Calculated properties

organosilicate glass (SiCOH) with two methyl groups to three Si (modelled as Si27C18O45H54), reaction Si-O + H2O → Si-OH + H-O of one molecule with one Si-O bond, at one 1.62 Å bond picked as typical, with the attacked Si bonded to 3 O and 1 C, and the leaving O to 2 Si at an angle of 150° to the bond | r2SCAN+rVV10 (remark: not checked against measurements; the glass is a bond-switching model) | energy of the molecule beside the bond before it reacts (relative to the free gas and the empty glass): -0.35 eV
amorphous SiO_x (x = 1.75) in a supercell of composition Si40O70, reaction Si-Si + HF → Si-F + H-Si of one molecule with one Si-Si bond, at a 2.32 Å bond chosen as representative, where the Si under attack is bound to 3 O and 1 Si and the departing Si to 3 O and 1 Si, the latter's back bonds at 104°, 114° and 115° to the bond | rev-vdW-DF2 on r2SCAN+rVV10 geometries (remark: not checked against measurements; the glass is a bond-switching model) | energy of the molecule beside the bond before it reacts (relative to the free gas and the empty glass): -0.45 eV
amorphous HfSiO4, reaction Hf-O + H2O → Hf-OH + H-O of one molecule with one Hf-O bond, at one 2.1 Å bond picked for a low transition state, with the attacked Hf bonded to 5 O, and the leaving O to 3 Hf at angles of 97° and 108° to the bond | r2SCAN on r2SCAN+rVV10 geometries (remark: not checked against measurements; a learned potential made the glass; the search is unsure in glasses with a metal) | energy of the molecule beside the bond before it reacts (relative to the free gas and the empty glass): -1.04 eV
Si2N2O in the amorphous state, reaction Si-N + HF → Si-F + H-N of one molecule with one Si-N bond, a single 1.75 Å bond taken as typical, Si under attack has 2 Si–O and 2 Si–N bonds, leaving N bridges 3 Si with angles of 131° and 132° to the attacked bond | r2SCAN+rVV10 (remark: not checked against measurements; a learned potential made the glass) | energy of the molecule beside the bond before it reacts (relative to the free gas and the empty glass): -0.38 eV
hydrogenated amorphous silicon carbonitride (SiCN:H) with 21% H (modelled as Si46N32C26H28), reaction Si-C + H2O → Si-OH + H-C of one molecule with one Si-C bond, at one 1.92 Å bond picked for a low transition state, with the attacked Si bonded to 2 N and 2 C, and the leaving C to 1 H and 3 Si at angles of 84°, 111° and 113° to the bond | r2SCAN on r2SCAN+rVV10 geometries (remark: not checked against measurements; the glass is a bond-switching model; this glass's gap and easiest reactions may be those of defects; counted from a lower form of the glass) | energy of the molecule beside the bond before it reacts (relative to the free gas and the empty glass): 0.18 eV
amorphous organosilicate dielectric (SiCOH) containing one -CH3 group per silicon atom (simulated as Si22C22O33H66), reaction Si-CH3 + H2O → Si-OH + CH4 of one molecule with one Si-CH3 bond, one bond chosen as representative, 1.84 Å long, coordination 3 O + 1 C at the attacked Si and 3 H + 1 Si at the leaving C, angles to the bond at that C 109°, 111°, 113° | PBE0-D3(BJ) on r2SCAN+rVV10 geometries (remark: not checked against measurements; the glass is a bond-switching model) | energy of the molecule beside the bond before it reacts (relative to the free gas and the empty glass): -0.05 eV
ZrO2 in the amorphous state, reaction Zr-O + H2 → Zr-H + H-O of one molecule with one Zr-O bond, a single typical 2.02 Å bond between the attacked Zr (bound to 7 O) and the leaving O (bound to 3 Zr, angles to the bond 107° and 145°) | r2SCAN on r2SCAN+rVV10 geometries (remark: not checked against measurements; a learned potential made the glass; the search is unsure in glasses with a metal) | energy of the molecule beside the bond before it reacts (relative to the free gas and the empty glass): 0.91 eV
a-SiBCN (8 at.% H, Si28B24N54C8H10 supercell), reaction Si-C + H2O → Si-OH + H-C of one molecule with one Si-C bond, for a single 1.82 Å bond selected for its low transition-state energy, attacked Si coordinated by 3 N and 1 C, leaving C by 1 B and 2 Si at 106° and 133° to that bond | PBE0-D3(BJ) on r2SCAN+rVV10 geometries (remark: not checked against measurements; the glass is a bond-switching model; other bonds change too; this glass's gap and easiest reactions may be those of defects; counted from a lower form of the glass) | energy of the molecule beside the bond before it reacts (relative to the free gas and the empty glass): -0.65 eV
CH2-bridged OSG (SiCOH) with CH2 at 25% of the bridging sites (modeled as Si32C16O48H32), reaction Si-C + HF → Si-F + H-C of one molecule with one Si-C bond, one bond chosen as representative, 1.86 Å long, coordination 2 O + 2 C at the attacked Si and 2 H + 2 Si at the leaving C, angles to the bond at that C 108°, 110°, 118° | r2SCAN on r2SCAN+rVV10 geometries (remark: not checked against measurements; the glass is a bond-switching model) | energy of the molecule beside the bond before it reacts (relative to the free gas and the empty glass): -0.42 eV
hydrogenated silicon-rich silicon nitride (SRN, a-SiN:H, H atomic fraction 13%) represented by Si52N56H16, reaction Si-H + HF → Si-F + H2 of one molecule with one Si-H bond, single representative site, d(Si–H) = 1.47 Å, attacked Si coordination: 1 H + 3 N, leaving H coordination: 1 Si | PBE0-D3(BJ) on r2SCAN+rVV10 geometries (remark: not checked against measurements; the glass is a bond-switching model) | energy of the molecule beside the bond before it reacts (relative to the free gas and the empty glass): 0.27 eV
amorphous SiO_x (x = 1.5) in a supercell of composition Si44O66, reaction Si-Si + HF → Si-F + H-Si of one molecule with one Si-Si bond, at a 2.33 Å bond chosen as representative, where the Si under attack is bound to 1 O and 3 Si and the departing Si to 3 O and 1 Si, the latter's back bonds at 105°, 110° and 115° to the bond | r2SCAN on r2SCAN+rVV10 geometries (remark: not checked against measurements; the glass is a bond-switching model) | energy of the molecule beside the bond before it reacts (relative to the free gas and the empty glass): 0.14 eV
a-SiCN:H with 39 at.% H (modeled as Si36N22C28H54), reaction Si-C + CH3OH → Si-OCH3 + H-C of one molecule with one Si-C bond, attack at the Si of one SiN2C2 unit, 1.92 Å bond picked for low saddle-point energy, leaving C attached to 1 H and 3 Si at 93°, 102° and 146° to this bond | r2SCAN+rVV10 (remark: not checked against measurements; the glass is a bond-switching model) | energy of the molecule beside the bond before it reacts (relative to the free gas and the empty glass): -0.59 eV
amorphous Si-O-C network in which 9% of the atoms are C and none are H (model stoichiometry Si42C10O64), reaction Si-C + H2O → Si-OH + H-C of one molecule with one Si-C bond, attack at Si bearing 2 O and 2 C, at one 2.05 Å bond selected for a low-energy TS, leaving C attached to 4 Si with its other bonds at 100°, 101° and 113° to this one | PBE0-D3(BJ) on r2SCAN+rVV10 geometries (remark: not checked against measurements; the glass is a bond-switching model) | energy of the molecule beside the bond before it reacts (relative to the free gas and the empty glass): -0.36 eV
borophosphosilicate glass with three B and two P to 14 Si (modelled as Si28B6P4O75), reaction B-O + HF → B-F + H-O of one molecule with one B-O bond, at one 1.35 Å bond picked as typical, with the attacked B bonded to 3 O, and the leaving O to 1 B and 1 Si at an angle of 142° to the bond | PBE0-D3(BJ) on r2SCAN+rVV10 geometries (remark: not checked against measurements; the glass is a bond-switching model) | energy of the molecule beside the bond before it reacts (relative to the free gas and the empty glass): -0.36 eV
HfO2 in the amorphous state, reaction Hf-O + H2 → Hf-H + H-O of one molecule with one Hf-O bond, local geometry of one site selected for a low transition state: Hf–O 1.92 Å, Hf–O–Hf 113°, 7 O nearest neighbours at the attacked Hf, 2 Hf at the leaving O | PBE0-D3(BJ) on r2SCAN+rVV10 geometries (remark: not checked against measurements; a learned potential made the glass; the search is unsure in glasses with a metal) | energy of the molecule beside the bond before it reacts (relative to the free gas and the empty glass): -0.08 eV
Ta2O5 in the amorphous state, reaction Ta-O + HF → Ta-F + H-O of one molecule with one Ta-O bond, local geometry of one site selected for a low transition state: Ta–O 2.06 Å, Ta–O–Ta 139°, 5 O nearest neighbours at the attacked Ta, 2 Ta at the leaving O | r2SCAN on r2SCAN+rVV10 geometries (remark: not checked against measurements; a learned potential made the glass; other bonds change too; the search is unsure in glasses with a metal) | energy of the molecule beside the bond before it reacts (relative to the free gas and the empty glass): -0.22 eV
hydrogenated amorphous SiC with 42 atomic percent hydrogen (simulated as Si40C44H60), reaction Si-C + H2 → Si-H + H-C of one molecule with one Si-C bond, at one 1.97 Å bond picked for a low transition state, with the attacked Si bonded to 3 C and 1 Si, and the leaving C to 2 H and 2 Si at angles of 103°, 110° and 130° to the bond | PBE0-D3(BJ) on r2SCAN+rVV10 geometries (remark: not checked against measurements; the glass is a bond-switching model) | energy of the molecule beside the bond before it reacts (relative to the free gas and the empty glass): 0.59 eV
amorphous carbon-doped silicon oxide (SiCOH) with a methyl/Si molar ratio of one third (represented by Si30C10O55H30), reaction Si-CH3 + HF → Si-F + CH4 of one molecule with one Si-CH3 bond, site selected for a low-lying product state, Si–C distance 1.83 Å, first shell of 3 O and 1 C for the attacked Si, 3 H and 1 Si for the leaving C, Si–C–neighbor angles 110°, 111°, 112° | PBE0-D3(BJ) on r2SCAN+rVV10 geometries (remark: not checked against measurements; the glass is a bond-switching model) | energy of the molecule beside the bond before it reacts (relative to the free gas and the empty glass): 0.02 eV
Hf2Si2O5N2 in the amorphous state, reaction Si-O + HF → Si-F + H-O of one molecule with one Si-O bond, at one 1.6 Å bond picked for a low transition state, with the attacked Si bonded to 3 O and 1 N, and the leaving O to 1 Si and 1 Hf at an angle of 137° to the bond | rev-vdW-DF2 on r2SCAN+rVV10 geometries (remark: not checked against measurements; a learned potential made the glass; other bonds change too; the search is unsure in glasses with a metal) | energy of the molecule beside the bond before it reacts (relative to the free gas and the empty glass): -0.38 eV
P2O5-SiO2 glass with an atomic ratio Si:P of 8:1 (model composition Si32P4O74), reaction Si-O + HCl → Si-Cl + H-O of one molecule with one Si-O bond, scission of a representative 1.63 Å bond, with 4 O around the attacked silicon and 2 Si subtending 156° at the leaving oxygen | r2SCAN on r2SCAN+rVV10 geometries (remark: not checked against measurements; the glass is a bond-switching model) | energy of the molecule beside the bond before it reacts (relative to the free gas and the empty glass): -0.20 eV
Al3O3N in the amorphous state, reaction Al-O + H2O → Al-OH + H-O of one molecule with one Al-O bond, for a single 1.74 Å bond selected for its low transition-state energy, attacked Al coordinated by 3 O and 1 N, leaving O by 3 Al at 117° and 126° to that bond | r2SCAN on r2SCAN+rVV10 geometries (remark: not checked against measurements; a learned potential made the glass; other bonds change too; the search is unsure in glasses with a metal) | energy of the molecule beside the bond before it reacts (relative to the free gas and the empty glass): -0.21 eV
Si4O5N2 in the amorphous state, reaction Si-N + H2O → Si-OH + H-N of one molecule with one Si-N bond, a single 1.73 Å bond taken as typical, Si under attack has 2 Si–O and 2 Si–N bonds, leaving N bridges 3 Si with angles of 107° and 129° to the attacked bond | rev-vdW-DF2 on r2SCAN+rVV10 geometries (remark: not checked against measurements; a learned potential made the glass; other bonds change too) | energy of the molecule beside the bond before it reacts (relative to the free gas and the empty glass): -0.58 eV
LaAlO3 in the amorphous state, reaction La-O + NH3 → La-NH2 + H-O of one molecule with one La-O bond, single typical site, bond length 2.45 Å, first shell of target La: 6 O, of leaving O: 1 Al and 3 La, angles to the bond at O: 99°, 112°, 121° | rev-vdW-DF2 on r2SCAN+rVV10 geometries (remark: not checked against measurements; a learned potential made the glass; other bonds change too; the search is unsure in glasses with a metal) | energy of the molecule beside the bond before it reacts (relative to the free gas and the empty glass): 1.82 eV
a-SiOCN (11 at.% H, Si40O40N18C10H14 supercell), reaction Si-O + H2 → Si-H + H-O of one molecule with one Si-O bond, one representative site, d(Si–O) = 1.62 Å, ∠Si–O–Si = 120°, attacked Si bound to 3 O + 1 N, leaving O to 2 Si | r2SCAN on r2SCAN+rVV10 geometries (remark: not checked against measurements; the glass is a bond-switching model) | energy of the molecule beside the bond before it reacts (relative to the free gas and the empty glass): -0.01 eV